DFT results

Formula, Space group, System, Method, Magnetic moment per atom [μB per atom]
MnIr3, Cmcm, -, PBEsol, 0.0
Ag2CoGeSe4, "Pmn21, No. 31", up-down-up-down spin configuration, r2SCAN, 0.0
Rb2UBr6, "Fm-3m, No. 225", -, LDA+U, 0.2
TaMoCo, I4mm, -, r2SCAN, 0.7
UAs2 (uranium diarsenide), "P4/nmm, No. 129", -, TASK, 0.6
SrCrO2, P4/mmm, -1% biaxial strain in the (100) plane, PBEsol, 0.0
MnRu4Ge3, "I4/mmm, No. 139", -, r2SCAN, 0.0
NbZrVS6, P3m1, -, PBEsol, 0.1